DFT results

PBEsol ΔSCF on r2SCAN+rVV10 geometries gives a surface Ni atom (bonded to H and 4 Si, and to Si of the adsorbate; 0.1 Å above the adsorbate-free surface's top heavy atom) beside reacted SiH4 (split into SiH3 (on Ni and Si) and H (on Si)) on bare NiSi(010), in the setting Pnma, whose b is the shortest axis (coverage 0.89 per nm²) (remark: its lab check passed, but had no case like this; the thin slab distorts; the surface is metastable, as it has a lower form; other products may be lower) a ΔBE(Ni 2p3/2) vs. the substrate peak of -0.47 eV.